First-principles data

| crystal | symmetry | system | theory | result |
|---|---|---|---|---|
| SrCoSi2 | I4/mmm, tetragonal | at 4 GPa | PBE | lattice parameter a 3.720 Å; c-axis lattice parameter 22.34 Å; density 4.356 g/cm^3; mean distance to the closest neighbouring atom 2.551 Å; mean Co-site bond distance (CN = 4) 2.218 Å |
| 4H-Ge | P63/mmc | +2.25% biaxial strain in the (0001) plane | PBE | lowest optical phonon frequency at Γ (imaginary shown as negative) 45.01 cm⁻¹ |